| Formula | Space group | Functional | Remark | Result | expt. |
|---|---|---|---|---|---|
| VUN2 | Pnma | PBE | - | largest local moment 0.82 μB; μ_0M 0.24 T; unsigned degree of spin polarisation at E_F 52 %; E(lowest non-FM order) − E(FM) 4 meV per magnetic atom | - |
| Pt7Eu2LaB2 | R-3m | r2SCAN | - | largest local moment 6.81 μB; μ_0M 0.00 T; unsigned degree of spin polarisation at E_F 0.0 %; E(lowest non-FM order) − E(FM) -1 meV per magnetic atom | - |
| Ca3EuN2H2 | Pm | r2SCAN | - | largest local moment 6.57 μB; μ_0M 0.62 T; E(lowest non-FM order) − E(FM) 2 meV per magnetic atom | - |
| Al3ScCa2 | P63/mmc | r2SCAN | - | largest local moment 0.12 μB; μ_0M 0.04 T; unsigned degree of spin polarisation at E_F 38 %; E(lowest non-FM order) − E(FM) 6 meV per magnetic atom | - |
| V2ZrLi2O5 | C2/m | r2SCAN | - | largest local moment 1.98 μB; μ_0M 0.00 T; E(lowest non-FM order) − E(FM) -315.9 meV per magnetic atom | - |
| Mn3Y2O6 | P-1 | r²SCAN+U | - | largest local moment 4.17 μB; μ_0M 0.00 T; E(lowest non-FM order) − E(FM) -51 meV per magnetic atom | - |
| CoHgO2 | Fdd2 | r²SCAN+U | - | largest local moment 2.47 μB; μ_0M 0.00 T; E(lowest non-FM order) − E(FM) -34 meV per magnetic atom | - |
| Cr4GdO12 | R3 | r²SCAN+U | - | largest local moment 6.85 μB; μ_0M 0.00 T; E(lowest non-FM order) − E(FM) -4 meV per magnetic atom | - |
| GdNaCs4Te4 | I-4 | PBE | - | largest local moment 6.96 μB; μ_0M 0.15 T; E(lowest non-FM order) − E(FM) 0.0 meV per magnetic atom | - |
| NiGeSe3 | R-3 | r²SCAN+rVV10 | - | largest local moment 0.91 μB; μ_0M 0.11 T; unsigned degree of spin polarisation at E_F 100 %; E(lowest non-FM order) − E(FM) 16 meV per magnetic atom | - |
| Mn7SiO12 | P42/nmc | HSE06 | - | largest local moment 4.39 μB; μ_0M 1.63 T; E(lowest non-FM order) − E(FM) 5 meV per magnetic atom | - |
| GaIr3Gd2 | R-3m | PBE | - | largest local moment 6.94 μB; μ_0M 0.00 T; unsigned degree of spin polarisation at E_F 0.0 %; E(lowest non-FM order) − E(FM) -1 meV per magnetic atom | - |
| NiCo3Hf2Si4 | P-4m2 | r2SCAN | - | largest local moment 0.92 μB; μ_0M 0.00 T; unsigned degree of spin polarisation at E_F 0.0 %; E(lowest non-FM order) − E(FM) -5 meV per magnetic atom | - |
| CrFe4LiO8 | C2/m | PBE+U | - | largest local moment 3.85 μB; μ_0M 0.24 T; E(lowest non-FM order) − E(FM) -259 meV per magnetic atom | Li0.5Fe2Cr0.5O4 (alloy, spinel): saturation moment per atom 0.214 μB (0 K) |
| Mn2Bi2S5 | R-3m | r2SCAN | - | largest local moment 4.05 μB; μ_0M 0.00 T; E(lowest non-FM order) − E(FM) -262.8 meV per magnetic atom | - |
| Eu2LiNaAs2 | Ibam | r2SCAN | - | largest local moment 6.87 μB; μ_0M 1.12 T; unsigned degree of spin polarisation at E_F 100 %; E(lowest non-FM order) − E(FM) 1 meV per magnetic atom | - |
| MnRe2B2 | P4/mbm | PBE | - | largest local moment 1.50 μB; μ_0M 0.00 T; unsigned degree of spin polarisation at E_F 0.0 %; E(lowest non-FM order) − E(FM) -31 meV per magnetic atom | - |
| CuLuEuTe3 | Cmcm | r²SCAN+rVV10 | - | largest local moment 6.92 μB; μ_0M 0.49 T; E(lowest non-FM order) − E(FM) 1 meV per magnetic atom | - |
| SnVRh2 | I4/mmm | r2SCAN | - | largest local moment 1.80 μB; μ_0M 0.00 T; unsigned degree of spin polarisation at E_F 0.0 %; E(lowest non-FM order) − E(FM) -7 meV per magnetic atom | - |
| HgLu3C | Pm-3m | r2SCAN | - | largest local moment 0.12 μB; μ_0M 0.08 T; unsigned degree of spin polarisation at E_F 58 %; E(lowest non-FM order) − E(FM) 25 meV per magnetic atom | - |
| Ruddlesden-Popper Cr2Sr3O7 | - | r²SCAN+U | - | largest local moment 1.65 μB; μ_0M 0.00 T; E(lowest non-FM order) − E(FM) -37 meV per magnetic atom | - |
| ScFeZn4O7 | P3m1 | r²SCAN+U | - | largest local moment 3.77 μB; μ_0M 0.00 T; E(lowest non-FM order) − E(FM) -229 meV per magnetic atom | - |
| CoPa2O6 | C2/m | r²SCAN+U | - | largest local moment 2.65 μB; μ_0M 0.00 T; E(lowest non-FM order) − E(FM) -1 meV per magnetic atom | - |
| Cr2VWO8 | C2/m | PBE+U | - | largest local moment 2.42 μB; μ_0M 0.64 T; E(lowest non-FM order) − E(FM) 18 meV per magnetic atom | - |
| BaFe2As2O8 | P1 | r²SCAN+U | - | largest local moment 3.46 μB; μ_0M 0.00 T; E(lowest non-FM order) − E(FM) -5 meV per magnetic atom | - |
| Gd3CuS5 | Cmc21 | PBE | - | largest local moment 6.89 μB; μ_0M 0.43 T; unsigned degree of spin polarisation at E_F 75 %; E(lowest non-FM order) − E(FM) -5 meV per magnetic atom | - |
| Ru4EuB4 | P42/n | PBE | - | largest local moment 6.51 μB; μ_0M 0.61 T; unsigned degree of spin polarisation at E_F 11 %; E(lowest non-FM order) − E(FM) 1 meV per magnetic atom | - |
| CuNi4O5 | I4/m | r²SCAN+rVV10 | - | largest local moment 1.56 μB; μ_0M 0.00 T; E(lowest non-FM order) − E(FM) -111 meV per magnetic atom | - |
| AlGaFe2 | Fm-3m | PBEsol | - | largest local moment 0.69 μB; μ_0M 0.34 T; unsigned degree of spin polarisation at E_F 72 %; E(lowest non-FM order) − E(FM) 14 meV per magnetic atom | - |
| U3Si2C2 | I4/mmm | r2SCAN | the magnetic order is undecided | largest local moment 1.86 μB; μ_0M 0.67 T; unsigned degree of spin polarisation at E_F 47 %; E(lowest non-FM order) − E(FM) 0.0 meV per magnetic atom | - |
| CoPd2F6 | P42/mnm | r²SCAN+U | - | largest local moment 2.61 μB; μ_0M 0.00 T; E(lowest non-FM order) − E(FM) -55.7 meV per magnetic atom | - |
| CoO2 (cobalt(IV) oxide) | I-42d | r2SCAN | - | largest local moment 2.60 μB; μ_0M 0.00 T; E(lowest non-FM order) − E(FM) -548.6 meV per magnetic atom | - |